According to PBE0-D4//rev-vdW-DF2, solid Ge3NH9 (SMILES [GeH3][N]([GeH3])[GeH3]) (molecular crystal, space group P-1, 2 formula units per primitive cell, hypothetical packing copied from the Si analogue) (remark: the same calculation in rev-vdW-DF2 missed its lab check on differences between like compounds) has an electronic energy change on sublimation (no vibrational terms) of 64.1 kJ mol⁻¹, a latent heat of sublimation at 298 K of 58.7 kJ mol⁻¹ and a D4 contribution to ΔE_sub (static) of 66.0 kJ mol⁻¹.